{"formula": "Si(110) surface with all other sites capped by H", "case": "gain peak (mostly the Ge-H stretch of GeH3 bonded to Si; the higher in wavenumber of 2 such) in the infrared difference spectrum (after less before, reacting groups only, field normal to the surface, 20 cm-1 line width) of the step Ge2H6(g) → GeH3* + GeH3* (at two top atoms that face each other across a trough (bare Si and bare Si)), 1.3 nm² cell", "xc": "r2SCAN+rVV10", "remark": "the product may have lower forms", "harmonic vibrational frequency [1/cm]": 2155}
{"formula": "alpha-cristobalite SiO₂ (101) surface carrying 4.9 × 10¹⁴ single silanols/cm²", "case": "band of the bend of OH bonded to Hf and Si (one mode per cell) at the reacting site before the step O-HfBr3* + H2O → O-HfBr2(OH)* + HBr (earlier: HfBr4 binds at O-H and loses Br as HBr), 1.6 nm² cell", "xc": "DFT-PBEsol", "remark": "such values missed their lab check in r2SCAN+rVV10", "harmonic vibrational frequency [1/cm]": 1161}
{"formula": "β-Si₃N₄(0001) (NH₂: 6.0 nm⁻², NH: 6.0 nm⁻²)", "case": "band of the Si-N stretch of NH2 bonded to Si (mixed with the motion of the slab's own bonds; the higher in wavenumber of 2 such; 3 modes per cell) at the reacting site after the step Ru(dmbd)(CO)3 → Ru(dmbd)(CO)2* + CO (dmbd = 2,3-dimethylbutadiene), 1.5 nm² cell", "xc": "r2SCAN+rVV10", "remark": "such values missed their lab check in r2SCAN+rVV10; the product may have lower forms", "intensity-weighted average harmonic wavenumber [1/cm]": 877, "harmonic frequency of the deuterated isotopologue (D replacing H) [1/cm]": 827}
{"formula": "2H-molybdenum disulphide", "case": "Hᵢ-Ti_Mo associate, 2H polytype, at the measured lattice, charge -1, Cs symmetry, local vibrational mode: the highest of 3, mainly a stretch of S-H", "xc": "RPBE", "remark": "the structure may be metastable in r2SCAN", "harmonic frequency [1/cm]": 2459}
{"formula": "bare Ru(0001)", "case": "band of the scissor of CH2 bonded to C and Zn (one mode per cell) at the reacting site after the step ZnEt2 → ZnEt* + Et*, 1.0 nm² cell", "xc": "r2SCAN+rVV10", "remark": "such values missed their lab check in r2SCAN+rVV10; the product may have lower forms", "harmonic vibrational frequency [1/cm]": 1435}
{"formula": "rhombohedral LaAlO3", "sg": "R-3c", "case": "Mg on Al's site next to N on O's site, charge +4, C1 symmetry, local vibrational mode: the 3rd highest of 4 found about its light atoms, mostly of atoms other than the defect's N and Mg", "xc": "PBEsol at r2SCAN's lattice", "remark": "its lab check passed, but had no case like this", "harmonic frequency [1/cm]": 794}
{"formula": "β-gallium(III) oxide", "case": "Hᵢ-Zr_Ga associate, charge 0, at a 6-fold site of Ga, Cs symmetry, local vibrational mode: the 2nd highest of 3", "xc": "PBEsol at r2SCAN's lattice", "harmonic wavenumber for a supercell of 80 lattice sites with single-k-point sampling [1/cm]": 1241}
{"formula": "amorphous InGaZnO₄ with 6.9 OH/nm²", "case": "band of the bend of OH bonded to Ga and In (the higher in wavenumber of 2 such; one mode per cell) at the reacting site before the step O-H* + O-HfCl3* → (O)2HfCl2* + HCl (earlier: HfCl4 binds at O-H and loses Cl as HCl), 1.2 nm² cell", "xc": "rev-vdW-DF2", "remark": "such values missed their lab check in r2SCAN+rVV10; one small patch, and a learned potential made the glass", "harmonic vibrational frequency [1/cm]": 831}
{"formula": "4H-silicon carbide", "case": "Nᵢ-S_C associate, 4H polytype, charge -1, Cs symmetry, local vibrational mode: the only one", "xc": "HSE06 at r2SCAN's lattice", "harmonic frequency [1/cm]": 1042}
{"formula": "Ir(111) (clean)", "case": "band of the antisymmetric C-H stretch of CH3 bonded to C (2 modes per cell) at the reacting site after the step Ru(EtCp)2 → C14H17Ru* + H* (Ru(EtCp)2 dissociates at a C-H bond of an ethyl's CH3), 1.0 nm² cell", "xc": "rev-vdW-DF2", "remark": "such values missed their lab check in r2SCAN+rVV10; the product may have lower forms", "intensity-weighted average harmonic wavenumber [1/cm]": 2988}
{"formula": "HfZrO4", "sg": "Pc", "case": "N on O's site next to Y on Hf's site, polar orthorhombic phase, Hf and Zr in alternate (001) planes, charge +3, at a 3-fold site of O, C1 symmetry, local vibrational mode: the highest of 2", "xc": "HSE06 at r2SCAN's lattice", "remark": "its lab check passed, but had no case like this", "harmonic frequency [1/cm]": 1220}
{"formula": "Mo(110) (clean)", "case": "band of the antisymmetric C-H stretch of CH3 bonded to Mo and Si (2 modes per cell) at the reacting site after the step SiHMe3 → SiMe3* + H*, 1.1 nm² cell", "xc": "rev-vdW-DF2", "remark": "such values missed their lab check in r2SCAN+rVV10; the product may have lower forms", "intensity-weighted average harmonic wavenumber [1/cm]": 3013}
{"formula": "zinc(II) oxide", "case": "Liᵢ-Mg_Zn associate, charge +1, Cs symmetry, local vibrational mode: the highest of 5", "xc": "HSE06 at r2SCAN's lattice", "remark": "its lab check passed, but had no case like this; may lie within the host's longitudinal optical band", "harmonic frequency [1/cm]": 607}
{"formula": "W(110), with half a layer of O in threefold hollows (2×1)", "case": "band of the W-O stretch of O bonded to Hf and three W (the 3rd highest in wavenumber of 3 such; one mode per cell) at the reacting site after the step HfCl4 → HfCl3* + Cl*, 1.1 nm² cell", "xc": "rev-vdW-DF2", "remark": "such values missed their lab check in r2SCAN+rVV10; the product may have lower forms", "harmonic vibrational frequency [1/cm]": 318}
{"formula": "aluminum nitride", "case": "Nᵢ-B_Al associate, charge +3, Cs symmetry, local vibrational mode: the 3rd highest of 5, shared by the defect's N and B", "xc": "HSE06 at r2SCAN's lattice", "remark": "the structure may be metastable in r2SCAN", "harmonic frequency [1/cm]": 1258}
{"formula": "OH-covered monoclinic HfO₂(-111) (2.3 terminal OH nm⁻², 2.3 bridging OH nm⁻²)", "case": "band of the skeletal bend at Mo bonded to Cl and four O (mixed with the skeletal bend at Hf bonded to seven O; one mode per cell) at the reacting site before the step O-H* + O-MoO2Cl* → (O)2MoO2* + HCl (earlier: MoO2Cl2 binds at O-H and loses Cl as HCl), 1.3 nm² cell", "xc": "r2SCAN+rVV10", "remark": "such values missed their lab check in r2SCAN+rVV10; other bonds also changed, which the equation doesn't show; less sure, as it couples to atoms that were held", "harmonic vibrational frequency [1/cm]": 305, "harmonic frequency of the deuterated isotopologue (D replacing H) [1/cm]": 304}
{"formula": "magnesia", "case": "Ti_Mg-B_Mg associate, charge +3, Cs symmetry, local vibrational mode: the highest of 4", "xc": "HSE06 at r2SCAN's lattice", "remark": "its lab check passed, but had no case like this", "harmonic frequency [1/cm]": 1192}
{"formula": "c-boron arsenide", "case": "Hᵢ-V_As associate, charge +1, C3v symmetry, local vibrational mode: the 2nd highest of 3 found about its light atoms, a bend or wag of H across its bond to B, 2-fold degenerate", "xc": "DFT (r2SCAN)", "harmonic frequency [1/cm]": 867, "harmonic wavenumber for a supercell of 64 lattice sites with single-k-point sampling [1/cm]": 857}
{"formula": "anatase TiO2", "sg": "I41/amd", "case": "vacancy of O next to interstitial H, charge +1, C2v symmetry, local vibrational mode: the 2nd highest of 2", "xc": "RPBE at r2SCAN's lattice", "remark": "the H fills the vacancy", "harmonic wavenumber for a supercell of 72 lattice sites with single-k-point sampling [1/cm]": 1067}
{"formula": "zinc telluride", "case": "V_Te-Al_Zn associate, charge +1, Cs symmetry, local vibrational mode: the 2nd highest of 4", "xc": "HSE06 at r2SCAN's lattice", "remark": "the structure may be metastable in r2SCAN", "harmonic wavenumber for a supercell of 64 lattice sites with single-k-point sampling [1/cm]": 273}
{"formula": "α-calcium fluoride", "case": "Hᵢ-La_Ca associate, charge 0, C4v symmetry, local vibrational mode: the highest of 2, mainly a stretch of La-H", "xc": "DFT (r2SCAN)", "harmonic frequency [1/cm]": 1102, "ω_harm (defect H → D) [1/cm]": 790}
{"formula": "AlAs(110), clean", "case": "band of the C-C stretch of CH3 bonded to C (mixed with the rock of CH3 bonded to C; the higher in wavenumber of 2 such; 2 modes per cell) at the reacting site after the step AsH2C(CH3)3(g) → AsHC(CH3)3* + H* (at two bonded surface atoms (bare Al and bare As)), 1.4 nm² cell", "xc": "r2SCAN+rVV10", "remark": "the product may have lower forms", "intensity-weighted average harmonic wavenumber [1/cm]": 1231}
{"formula": "clean 2×1-reconstructed Si₀.₅Ge₀.₅(001) surface", "case": "band of the Si-H stretch of SiH2 bonded to C and Si (2 modes per cell) at the reacting site after the step SiH3CH3(g) → SiH2CH3* + H* (at the two atoms of one dimer (bare Si and bare Si)), 2.5 nm² cell", "xc": "r2SCAN+rVV10", "remark": "the product may have lower forms", "intensity-weighted average harmonic wavenumber [1/cm]": 2182, "Morse-corrected vibrational frequency [1/cm]": 2104, "harmonic frequency of the deuterated isotopologue (D replacing H) [1/cm]": 1568}
{"formula": "H-terminated Ge(111) (one H per surface Ge atom)", "case": "band of the symmetric Si-C stretch of CH3 bonded to Si (one mode per cell) at the reacting site after the step Ge-H* + SiMe3(NMe2) → Ge-SiMe3* + HNMe2, 1.2 nm² cell", "xc": "rev-vdW-DF2", "remark": "the product may have lower forms", "harmonic vibrational frequency [1/cm]": 609}
{"formula": "hexagonal lanthana", "case": "V_O-Si_La associate, charge +3, at a 4-fold site of O, 6-fold site of O and a 4-fold site of O, C1 symmetry, local vibrational mode: the 3rd highest of 4, mainly a stretch of O-Si", "xc": "HSE06 at r2SCAN's lattice", "remark": "its lab check passed, but had no case like this", "harmonic frequency [1/cm]": 793}
{"formula": "hydrogen-terminated diamond (111) surface with one H on each surface C", "case": "band of the bend of CH bonded to three C (mixed with the motion of the slab's own bonds; 8 modes per cell) at the reacting site after the step C-H* + Hf(NMe2)4 → C-Hf(NMe2)3* + HNMe2, 0.9 nm² cell", "xc": "DFT-PBEsol", "remark": "the product may have lower forms", "intensity-weighted average harmonic wavenumber [1/cm]": 1205}
{"formula": "alpha-quartz germania", "sg": "P3₁21", "case": "Hᵢ-Y_Ge associate, charge 0, C1 symmetry, local vibrational mode: the 2nd highest of 4, a bend or wag of H across its bond to O", "xc": "RPBE at r2SCAN's lattice", "harmonic wavenumber for a supercell of 72 lattice sites with single-k-point sampling [1/cm]": 1143}
{"formula": "hydroxylated alpha-Al₂O₃ (0001) carrying 15.3 × 10¹⁴ bridging OH/cm²", "case": "band of the antisymmetric deformation of CH3 bonded to Si (6 modes per cell) at the reacting site before the step O-SiMe3* + AlMe3 → O-AlMe2* + SiMe4 (earlier: SiMe3(NMe2) binds at O-H and loses NMe2 as HNMe2), 1.4 nm² cell", "xc": "r2SCAN+rVV10", "remark": "such values missed their lab check in r2SCAN+rVV10", "intensity-weighted average harmonic wavenumber [1/cm]": 1484, "harmonic frequency of the deuterated isotopologue (D replacing H) [1/cm]": 1071}
{"formula": "bare GaN(10-10)", "case": "band of the Si-N stretch of N bonded to three Ga and Si (mixed with the symmetric Ga-N stretch of N bonded to three Ga and Si; one mode per cell) at the reacting site after the step SiMe3(NMe2) → SiMe3* + NMe2*, 1.0 nm² cell", "xc": "r2SCAN+rVV10", "remark": "the product may have lower forms", "harmonic vibrational frequency [1/cm]": 766}
{"formula": "indium(III) phosphide", "case": "Hᵢ-B_In associate, charge -1, C3v symmetry, local vibrational mode: the highest of 7 found about its light atoms, mainly a stretch of B-H", "xc": "RPBE at r2SCAN's lattice", "remark": "the defect has a further local mode, which wasn't calculated", "harmonic wavenumber for a supercell of 64 lattice sites with single-k-point sampling [1/cm]": 2362}